Calculated properties

Formula  Symmetry  Case  Theory  Remark  Result
SiH3(NMe2) adsorbed on Si(111), with one Cl on each top Si atom  -  adsorbed without dissociation, 0.87/nm²  rev-vdW-DF2//r²SCAN+rVV10  not checked against measurements  adsorption energy (negative if bound) -0.34 eV
Ag  Fm-3m, No. 225  In_Ag–Pt_Ag defect pair, supercell of 108 sites, pair distance 4.14 Å, ideal sites 4.11 Å apart, 4 shared host neighbours  PBEsol on rescaled r²SCAN geometries  the same calculation in r2SCAN missed its lab check on indium's pairs in Cu and Ag; may not be converged with the k-mesh  Eb (positive if bound) -0.026 eV
the reaction RhCl(CO)* → RhCl* + CO* on Rh(111) precovered with 3.0 Cl per nm²  -  1.01 nm² cell  harmonic transition-state theory on rev-vdW-DF2  this method missed its lab check on clean surfaces' barriers; the saddle has no imaginary mode on a rigid slab  decadic logarithm of the forward rate coefficient in s⁻¹ at 200 °C 5.0; decadic logarithm of the forward rate coefficient in s⁻¹ at 300 °C 6.3; decadic logarithm of the forward rate coefficient in s⁻¹ at 400 °C 7.2; log10 kb (s⁻¹ per site, unit coverages) at 300 °C 10.4
isolated neutral B–Ne diatomic system  -  lowest-energy state found, μ > 0 for Ne(δ+) polarity  scalar-relativistic r²SCAN  -  dipole moment function μ(R) at R = 2 Å 1.11 D; dipole moment function μ(R) at R = 2.2 Å 0.70 D; dipole moment function μ(R) at R = 2.4 Å 0.42 D; dipole moment function μ(R) at R = 2.6 Å 0.25 D
a single Si adatom on bare C54-TiSi2(001)  -  -  r²SCAN+rVV10  the thin slab distorts; the surface is metastable, as it has a lower form  shortest distance to an Si atom at the transition state of the lowest-barrier hop 2.25 Å; height above the topmost atom of the clean surface at the saddle point of the lowest-barrier hop 1.75 Å; Bader charge at the transition state for the most favourable hop -0.06 e; abs(μ_spin) on the adatom (Hirshfeld, easiest-hop saddle) 0.00 μ_B
fifth transition state in the aqueous cleavage of the Si-O bond of Si(NHSiH3)2(OH)-OSiH3 (a cluster model of silicon oxynitride) by H3PO4  -  3 further explicit waters, etchant at 1 mol/L, associative path; at this point: Si-O breaks and H transfer  ωB97M-V/SMD//B3LYP-D4  -  Wiberg bond index of the Si–O bond to the leaving group 0.10; net atomic charge of the silicon centre from intrinsic atomic orbitals 1.82 e; charge of the departing O atom in the intrinsic atomic orbital basis -0.90 e
polar orthorhombic (Pca21) ZrO₂ with Ge on 6.25% of the cation sites  -  (111) layer under equibiaxial strain of -1%, one Zr₃₀Ge₂O₆₄ special quasi-random cell, domain-wall-free switching through Pbcm with oxygen displaced across the cation layers  HSE06 on r²SCAN+rVV10 geometries  -  computed energy band gap (at the transition state) 5.18 eV
Ru(0001) slab with an ordered (2×2) overlayer of O adatoms in threefold hcp positions (¼ monolayer)  -  adsorbed product of the step H2O → OH* + H* (H2O dissociates at a bond to H), surface coverage 0.99 nm⁻²  r²SCAN on r²SCAN+rVV10 geometries  the product may have lower forms  adsorbate-modified work function 5.06 eV
the transition state for diffusion of H into the Al-terminated Al3Ti(110) surface  -  1.4 H atoms/nm², between its most stable site up to 2.15 Å deep and that 2.15 to 4.3 Å deep  rev-vdW-DF2  -  z(H) − z(top atoms of clean surface) -2.40 Å; distance between H and the closest Ti atom 1.80 Å; distance between H and the closest Al atom 1.83 Å; Bader charge on H -0.93 e
diffusion of the Co self-interstitial along the coincidence interface of B20 CoSi(001) with N-terminated TiN(111)  -  6:15 coincidence cell, rotation angle 0°, TiN strained by 1.5% and -2.4%  DFT (r2SCAN)  this method missed its lab check; an idealized interface; a path might leave an antisite behind; the host has moments that may be an artifact; not relaxed in its magnetic state; may depend on the cell's width; the interface was relaxed in a higher electronic state  barrier height for diffusive migration along [100] 2.13 eV; barrier height for diffusive migration along [010] 2.13 eV; lowest activation energy for migration along the boundary minus that in the bulk 0.73 eV; migration barrier in the easiest direction minus the bulk's, plus the segregation energy -3.82 eV
(111) superlattice composed of the perovskites SrTiO₃ and CaHfO₃  -  3 and 1 cation planes in turn, stress-free, space group R3  r²SCAN+rVV10  not checked against measurements  mean bond distance around Sr 2.717 Å; shortest Sr bond length 2.528 Å; ECoN(Sr) 10.5; maximum displacement d_max of Sr from its ideal site 0.13 Å; mean bond distance around Ca 2.457 Å; shortest Ca bond length 2.386 Å
single Cs atom on unsupported 1H-phase WSe₂ monolayer with one W atom removed  -  -  HSE06+rVV10 on r²SCAN+rVV10 geometries  not checked against measurements  ΔE‡ for downward passage through the sheet, relative to the landing site on the upper face 4.51 eV; activation energy for passing through the sheet from below, starting from the landing site 4.51 eV
anatase TiO₂:Te (1 Te_Ti per 16 f.u.)  -  stress-free, space group C2, the ideal anatase cell's axes a ≤ b  PBEsol on r²SCAN+rVV10 geometries  not checked against measurements; functionals give different space groups  average Born effective charge of Ti along the a axis 6.58 e; mean titanium dynamical effective charge along the b axis 6.58 e; average c-axis Born charge of titanium 5.78 e; average Born effective charge of Te along the a axis 6.74 e; mean tellurium dynamical effective charge along the b axis 6.74 e; average c-axis Born charge of tellurium 6.43 e
ZrB₂/o-Hf₀.₅Zr₀.₅O₂/ZrB₂ stack in short circuit ((001)-oriented Pca2_1 film, B-terminated (0001) electrodes)  -  8-cation-layer film, cation-ordered, ZrB₂ electrodes (AlB₂ structure) strained to the film's lattice, monodomain, sharp interfaces, polarization referenced to the cubic fluorite phase  PBEsol with a finer k-mesh on r²SCAN+rVV10 geometries  the same calculation in HSE06 missed its lab check  electron Schottky barrier height with polarization pointing away from the interface 1.71 eV; Schottky barrier for electrons ΦBn (P toward the contact) 2.07 eV; depth of the valence-band maximum below the electrode Fermi level (P away from the interface) 2.37 eV; p-type SBH (polarization into the interface) 2.01 eV
the gas-phase dissociative electron attachment e⁻ + HfCp2Me2 → HfCp2Me⁻ + CH3  -  -  B2GP-PLYP-D3(BJ)//ωB97X-D3(BJ)  not checked against measurements  0 K thermochemical threshold energy 2.69 eV
anatase-phase TiO₂ with 2 Er substituted for Ti and 1 O atom removed in a cell of 16 formula units  -  stress-free, lowest-energy arrangement identified  DFT (LDA)  the same calculation in r2SCAN+rVV10 missed its lab check; the rutile cell can't hold a distortion that may lower it; the anatase cell is probably only metastable; these methods wrongly put other TiO2 phases below rutile  ΔE vs. rutile -20.7 meV per formula unit
gas-phase reaction Y(tBu)3 → Y(tBu)2 + tBu  -  -  PBE0-D3(BJ)  not checked against measurements  enthalpy of bond dissociation at 298 K 223.5 kJ mol⁻¹; reaction entropy ΔSr (298 K, 1 bar) 200 J/(mol K)
wurtzite Ga0.75Sc0.25N with In on 16.7% of the cation sites  -  stress-free, one quasi-random Ga28Sc12In8N48 cell, uniform polarization reversal through the layered hexagonal structure  DFT (LDA)  not checked against measurements  energy barrier for polarization reversal 230.8 meV per formula unit; energy of the switched state relative to the initial state, with the dopant sites unchanged 1.4 meV per formula unit; spontaneous polarisation along c, taken as half the switched charge 119.9 μC/cm²
rutile SnO₂  P4₂/mnm, No. 136  carbon dopant on an oxygen site (CO), lowest-energy configuration for each charge state  DFT (r2SCAN)  not checked against measurements  V_rel (q = -1, EF = VBM) 8.2 Å3; V_rel (q = -1, EF = CBM) -0.4 Å3
gas-phase reaction ZnCpMe → ZnMe + Cp  -  -  a collision-limit estimate on CCSD(T)//PBE0-D3(BJ)  not checked against measurements  log10(k∞,max/s⁻¹) at 200 °C -17.3; log10(k∞,max/s⁻¹) at 300 °C -10.8; log10(k∞,max/s⁻¹) at 400 °C -6.3
nitrided SiO2 on Si(110)  -  N atom (bonded to 3 Si at 1.72 to 1.75 Å; 0.0 Å from the defect's centre; 0.2 Å into the Si from the interface) at an N dangling bond (backed by two Si) (charge 0; spin moment 1 μB; 0.2 Å into the Si from the interface) in a stack  HSE06 ΔSCF  atoms' shifts narrowly missed their lab check; one small model of the interface; the mean of any spin-split line; the defect has rebonded away from its first site  N 1s chemical shift relative to the same atom in the absence of the defect 0.08 eV
polar Pca2₁ HfO₂ containing In on 6.25% of cation sites together with compensating O-site vacancies on 1.56% of O sites  -  (111) film, biaxial strain ε = 0%, one quasi-random cation arrangement in a Hf₃₀In₂O₆₃ cell  DFT (r2SCAN)  not checked against measurements  a-axis lattice parameter 5.255 Å; b lattice parameter 5.040 Å; lattice constant c 5.074 Å
Mo  Im-3m, No. 229  freestanding (100) thin film (t = 0.95 nm), 6 atomic layers thick, [011] transport direction, T = 300 K  DFT (r2SCAN)  not checked against measurements  ballistic electrical conductance per unit width with a rigid -0.2 eV shift of the Fermi level 14.0 G₀/nm; ballistic electrical conductance per unit width with a rigid -0.1 eV shift of the Fermi level 12.5 G₀/nm; ballistic electrical conductance per unit width with a rigid +0.1 eV shift of the Fermi level 11.1 G₀/nm; ballistic electrical conductance per unit width with a rigid +0.2 eV shift of the Fermi level 8.96 G₀/nm
P42/nmc Ge:ZrO₂ (12.5% Ge on the cation sublattice, dopants filling adjacent (100) cation planes in sequence, indexed in the polar-phase cell)  -  Zr₂₈Ge₄O₆₄ supercell, zero stress  DFT (LDA)  not checked against measurements; the tetragonal cell is distorted, and is tetragonal only on average  computed energy band gap (counting any defect levels) 3.80 eV
fluorinated silicate glass (SiOF) containing 7 at.% F (Si₃₆F₈O₆₈ cell)  -  reaction Si-O + NH3 → Si-NH2 + H-O of one molecule with one Si-O bond, in the activated complex for reaction at Si in 4-fold O coordination, cleaving a typical 1.62 Å bond to O that links 2 Si at an angle of 150°  r²SCAN+rVV10  the glass is a bond-switching model  imaginary normal-mode frequency with the remainder of the glass matrix immobilized 200 cm-1; distance of the departing oxygen atom from the attacked silicon atom 2.52 Å; distance between the attacked Si and the N of the molecule 1.84 Å; separation of the migrating hydrogen from the molecule-derived nitrogen 1.10 Å; d(O_leaving–H_transferred) 1.46 Å
beta-Si₃N₄  P6₃/m, No. 176  boron–carbon defect pair (BSi–CSi), charge +1, Cs symmetry, local vibrational mode: the highest of 4 found about its light atoms, mainly a stretch of N-C  HSE06 at r²SCAN's lattice  further local modes may be missing  harmonic vibrational frequency 1312 cm-1
β-Ga₂O₃:Nb (C2/m) with [Nb] = 1.6×10²¹ cm⁻³ (4.17% of the Ga sites)  -  ordered array of neutral impurities, 6 nearest-neighbor O, pure host's r2SCAN lattice, local symmetry Cs, spin-orbit coupling neglected  DFT (r2SCAN)  not checked against measurements; one dopant per cell can't show mixed charge states; dopant states pin the Fermi level, so the carrier count is an estimate  number of conduction-band electrons per donor 0.35
gaseous acetonitrile (MeCN)  -  C atom (bonded to N and C), isolated molecular species  RPBE ΔSCF on r²SCAN+rVV10 geometries  -  C 1s binding energy (referenced to the vacuum level, calibrated to one measured line) 292.56 eV; C 1s CLS relative to C coordinated to 4 H in an isolated CH₄ molecule 1.72 eV
zinc-blende InP  F-43m  Cu on In's site, in its lowest form at each charge  DFT (r2SCAN)  -  lowest principal elastic dipole moment at charge -1 and EF = Ev (positive sign: defect expands the lattice) -10.5 eV; intermediate principal value of the elastic dipole tensor (positive = expansive) for charge state -1, Fermi level at the VBM -6.6 eV; highest elastic dipole principal value for the defect with charge -1, Fermi level at the top of the valence band (expansion positive) -6.6 eV
amorphous Ga₂O₃  -  Ga atom (bonded to 4 O; 3.67 Å from the defect) at interstitial H (charge +1; as a hydroxyl; nearest metals Ga at 2.4 Å, Ga at 2.5 Å, Ga at 2.7 Å, Ga at 3.1 Å and Ga at 3.3 Å)  DFT (r2SCAN)  not checked against measurements; a learned potential made the glass; includes a lasting rearrangement of the glass; without the cell's charged background, about 0.2 eV higher per unit of positive charge; with the core hole its sign may differ  Ga 1s BE shift (initial state only) vs. mean Ga BE of the defect-free film -0.10 eV; initial-state gallium 1s core-electron binding energy minus that of the same atom without the defect -0.34 eV
an isolated pair of neutral Ti and Nb atoms  -  lowest electronic state found, head-on collision, by centre-of-mass energy  scalar-relativistic CCSD(T)  not checked against measurements; less sure, as one determinant describes the pair poorly  closest-approach distance at 1 eV 1.607 Å; closest-approach distance at 300 eV 0.803 Å
a-In-Ga-O (cation ratio In:Ga = 1:1)  -  In atom (bonded to 7 O; 2.61 Å from the defect) at an O vacancy holding two H (charge +2; as one H on metal and a hydroxyl; the missing O was bonded to 1 In and 2 Ga; nearest metals Ga at 1.6 Å, In at 2.1 Å, Ga at 2.7 Å, Ga at 3.0 Å and In at 3.2 Å)  LAK on r²SCAN geometries  such values missed their lab check, which had only other elements; a learned potential made the glass  quadrupole coupling constant C_Q of ¹¹⁵In -204 MHz